C14H6AgN7O3 (space group Cm) / r²SCAN+SOC / 900 K conductivity-to-relaxation-time ratio (undoped) 0.00084 ×10¹⁸ per Ω m s